Computed values

## isolated neutral Mg–Cs atom pair, lowest electronic state found, unrestricted calculation
scalar-relativistic ωB97M-V results
remark: unlike r2SCAN's
net number of unpaired electrons at 0.9 Å: 1